Crystal; Symmetry; System; Method; Remark; Substitution energy E_sub [eV]
Ni3GeS4; I-42m; Sb substituting for Ni (site 1 of 2), 1 in 12; BEEF-vdW; doubtful: it includes the strain energy of another functional's geometry; 1.8
RbFeSe2; C2/c; P substituting for Se, 1 in 16; DFT (PBEsol); -; 1.3